Simulation summary

Q: What does GGA-PBEsol give for BaSe3 [P-421m] (-1.5% uniaxial strain along [100]) (remark: doubtful)?
A: The ε_s is 16.4.

Task: estimate the r²SCAN result for Li5NCl2 [R-3m] (+1.5% uniaxial strain along [1-100], other dimensions held).
Answer: ε_s 10.2

Task: estimate the PBE+D3(BJ) result for tetragonal Au2BrCl [I4_1md].
Answer: ε_s 6.0

Task: estimate the GGA-PBEsol result for B1 AgCl.
Answer: ε_s 12.3
Experiment gives AgCl (Fm-3m) a static permittivity of 11.2 (293 K, at 10 kHz).

Task: estimate the PBE+D3(BJ) result for SiSe2 [Ibam] (on the lattice of SiS2).
Answer: ε_s 8.2

Q: What does GGA-PBEsol give for GaAl3N4 [Pm] (+1% biaxial strain in the (010) plane)?
A: The ε_s is 9.3.

Q: What does GGA-PBEsol give for SrMgFeH6 [F-43m]?
A: The ε_s is 19.9.

Task: estimate the DFT-LDA result for cubic perovskite BaZrO3 (under uniaxial strain of -0.8% in the [111] direction) (remark: doubtful).
Answer: ε_s 54.4
When unstrained BaZrO3 (perovskite, Pm-3m) is measured, the static permittivity is 40 (ceramic).